compound; symmetry; theory; shortest distance from Br to its first shell of neighbours [Å]; longest distance from Br to its first shell of neighbours [Å]
CsSnFBr2; P21/m; HSE; 3.000; 3.021
bismuth selenobromide; P2_1/m, monoclinic; HSE06+D3; 3.060; 3.100